DFT results

With hybrid DFT (HSE06), we obtain for Si13As9 (P2/m, #10) a theoretical bandgap energy of 1.49 eV.